DFT results

Crystal  System  Theory  Remark  Thermodynamic charge-state transition energy (+3/+1) measured from the valence band top of amorphous In2O3 [eV]
Hf_In near the a-HfO2/a-In2O3 interface  z = 3.0 Å into amorphous In2O3, with z = 0 at interface 1  TASK  one site in one model; the glass itself may hold the carrier; includes a wider rearrangement of the stack; the same calculation in HSE06 missed its lab check  0.18